Computed values

YGaO3 (P4mm), using the BiGaO3 cell parameters; TASK; CBM effective mass: 0.38 mₑ
NbIrCo2 (Amm2); PBEsol; lattice parameter a: 4.204 Å; b-axis length: 5.312 Å; c-axis lattice parameter: 9.127 Å; density ρ: 13.13 g/cm³; nearest-neighbor distance averaged over all atoms: 2.545 Å
LuAgMo2O8 (P-3m1), at 10 gigapascals; r²SCAN; CBM effective mass: 1.64 mₑ
V3NiN (Pm-3m), using the V3PtN cell parameters; HSE06 (remark: doubtful: the cells may be in different spin or electronic states, so their differences needn't come from the stated change); DOS within ~0.2 eV of EF: 0.302 states/eV per atom